Computed values

## Pd₁₅SiAl₁₆ [Fm3̄m, No. 225]
r²SCAN results
DOS within ~0.4 eV of EF: 0.278 states/eV per atom

## IrB₃ [P6₃/mmc, No. 194], neutral Ir vacancy, supercell size: 32 atoms, chemical potential limit: Ir-rich
GGA-PBEsol results
defect formation energy: 0.59 eV